Crystal; Method; Remark; Enthalpy of reaction at 298 K [kJ/mol]
gas-phase ligand exchange TaH3Cp2 + Al(CH3)3 → TaH3(CH3)Cp + Al(CH3)2Cp; PBE0-D3(BJ)//ωB97X-D3(BJ); not checked against measurements; 193.9
TiCl₄ + HBr → TiBrCl₃ + HCl (gas-phase protonolysis); PW6B95-D3(BJ)//ωB97X-D3(BJ); the same calculation in ωB97M-V missed its lab check on transition metals' reaction enthalpies; -1.3